DFT-r2SCAN gives He migration by the interstitial mechanism in TiAlN2 (space group I41/amd) (remark: not checked against measurements) an Em along [001] (no ZPE) of 0.26 eV and a zero-point-corrected activation energy for migration in the [001] direction of 0.21 eV.
PBEsol on rescaled r2SCAN geometries gives F interstitial migration in VSi2 (space group P6222) (remark: not checked against measurements; reaching this path from the most stable site may cost more) an Em along [001] (no ZPE) of 0.45 eV and a diffusion barrier along [001] with r2SCAN zero-point correction of 0.43 eV.
DFT-r2SCAN predicts that He interstitial migration in RuO2 (space group P42/mnm) (remark: not checked against measurements; run without spin, though r2SCAN would give the crystal moments) has an Em along [001] (no ZPE) of 0.08 eV and a zero-point-corrected activation energy for migration in the [001] direction of 0.07 eV.
DFT-r2SCAN gives S interstitial migration in IrO2 (space group P42/mnm) (resting state: S_O + kicked-out O) (remark: not checked against measurements) an Em along [001] (no ZPE) of 1.43 eV and a zero-point-corrected activation energy for migration in the [001] direction of 1.37 eV.
RPBE on rescaled r2SCAN geometries predicts that O migration by the interstitial mechanism in NbN (space group P-6m2) (remark: not checked against measurements; a lower path may have been missed) has an Em along [001] (no ZPE) of 3.02 eV and a diffusion barrier along [001] with r2SCAN zero-point correction of 2.98 eV.
r2SCAN+rVV10 on rescaled r2SCAN geometries gives Cl interstitial migration in Ti5Si3 (space group P63/mcm) (remark: not checked against measurements) an Em along [001] (no ZPE) of 3.04 eV and a diffusion barrier along [001] with r2SCAN zero-point correction of 3.03 eV.
r2SCAN+rVV10 on rescaled r2SCAN geometries predicts that Ar interstitial migration in TaN (space group P-6m2) (resting state: Ar_N + kicked-out N) (remark: not checked against measurements; the small cell strains the interstitial, raising its energy; a lower, broken-up form of the interstitial isn't counted; the small cell strains the saddle, raising its energy; a lower path may have been missed; reaching this path from the most stable site may cost more) has an Em along [001] (no ZPE) of 2.68 eV and a diffusion barrier along [001] with r2SCAN zero-point correction of 2.67 eV.
r2SCAN+rVV10 on rescaled r2SCAN geometries predicts that S migration by the interstitial mechanism in Mo2C (space group Pbcn) (at rest S takes a site of C and pushes that atom out) (remark: not checked against measurements; the lowest interstitial has a host atom off its site, which may take a high barrier to reach; in the undisturbed crystal it would dissolve less, bind to vacancies more strongly and perhaps move faster; reaching this path from the most stable site may cost more) has an Em along [001] (no ZPE) of 1.18 eV and a diffusion barrier along [001] with r2SCAN zero-point correction of 1.16 eV.